* Sr16Cu7MoO28 [P1]: r²SCAN+U (remark: the magnetic order is undecided) maximum local moment m_max 0.60 Bohr magnetons, magnetic polarization J 0.02 T, energy by which FM order is favored over the best competing order -15 meV per magnetic atom